First-principles data

compound & system & functional & remark & result \\
\hline
monoclinic Ga2O3 & Hg_Ga defect, Ga site surrounded by 6 O atoms averaging 2.00 Å away, m_tot(q = 0) = 1 μB, m_tot(q = -1) = 0 μB & DD-r2SCAN & the host also self-traps holes; such values missed their lab check & emission bandwidth at 0 K for hole capture by a center of charge -1 0.45 eV \\
low quartz (O2Si) & H_i–N_O, ground-state configuration in each charge state & DD-r2SCAN & not checked against measurements & lowest eigenvalue of the elastic dipole tensor in charge state 0 (positive for lattice expansion) -0.5 eV; intermediate eigenvalue of the elastic dipole tensor in charge state 0 (positive for lattice expansion) 0.3 eV; largest principal value of the elastic dipole tensor in charge state 0 (positive for lattice expansion) 3.6 eV \\
hydroxylated monoclinic HfO2(-111), with 2.3 terminal OH and 2.3 bridging OH per nm², then modified (OH replaced by Cl: 0.8 per nm²) & recoil ejection of Cl from the surface, primary knock-on atom Cl in the topmost position, 3 Cl–Hf bonds to the slab, directed along the normal toward vacuum, 1.31 nm² cell, 0 K & r2SCAN+rVV10 on r2SCAN geometries & not checked against measurements & E_removal (neutral Cl to infinite separation, unrelaxed) 5.63 eV \\
Sc-doped rutile TiO2 with 1 Sc replacing Ti and 1 interstitial H per 16 formula units & most stable ordering identified (P1), optimized at zero stress, undistorted rutile axes labeled so that a ≤ b & r2SCAN+rVV10 & not checked against measurements; the rutile cell can't hold a distortion that may lower it; functionals disagree on how polar it is; undoped rutile TiO2 comes out much too soft; includes local shifts around the defects & mean Ti polar displacement along the a axis 0.018 angstrom; avg. Ti polar shift ∥ b 0.009 angstrom; mean polar displacement Δ_Ti along c 0.019 angstrom \\